An inhibitor layer of butylamine (bound by BuNH2 → C4H10N* + ½ H2) on bare Ru(0001) slab (1.57 nm² periodic slab, molecular surface concentration 0.6 nm⁻²) was studied in r2SCAN+rVV10, where its average C-Ru distance in the surface bonds equals 2.30 Å, its average N-Ru distance in the surface bonds equals 2.19 Å, its mean charge of a molecule's largest adsorbed fragment from Bader analysis equals -0.15 e and its μ_cell(inhibited) − μ_cell(uninhibited), positive for the positive end outward equals 0.78 e Å.